First-principles data

According to LDA, trigonal IrPt₂Al₂ [P3̄m1, trigonal] (at a pressure of 10 GPa) has a density of states N(E) averaged over approximately EF ± 0.2 eV of 0.229 states/eV per atom.
According to PET-OMat-S (machine-learned potential), tetragonal CaHfN₂ [P4/nmm, tetragonal] has an E_f of -1.49 eV per atom.
At the LDA level, orthorhombic Mg₂CdZnTe₂Se₂ [Pmm2, orthorhombic] shows an average volume per atom of 28.3 Å3/atom.
At the r2SCAN level, CaFe2O4-type strontium scandate shows a crystal density of 4.598 g/cc, a mean nearest-neighbour distance of 2.163 Å, a cell parameter a of 9.697 Å, a lattice constant b of 3.186 Å, a cell parameter along the c axis of 11.29 Å and an average distance from Sc to its 6 nearest neighbors of 2.140 Å. In experiments on it, the density is 4.59 g/cm³.
According to r2SCAN, rhombohedral LiRuBi₂O₆ [R3, rhombohedral] (remark: not the ground state) has a computed band gap Eg of 0.55 eV.
According to r2SCAN, hexagonal Ti₂Ge [P6₃/mmc, hexagonal] has a computed band gap Eg of 0.00 eV.
At the r2SCAN level, GaAlInB2N5 [Cm] (-2.4% biaxial strain in the (001) plane, other dimensions held) shows a softest optical mode frequency at q = 0 (negative if unstable) of 114.3 cm-1, an orientationally averaged electronic relative permittivity εr,∞ of 5.396 and a directionally averaged long-wavelength refractive index of 2.323.
According to AM05, rhombohedral RbLaAu₂Br₆ [R3, rhombohedral] (lattice fixed to that of RbLaIn₂Br₆) has a computed band gap Eg of 1.82 eV.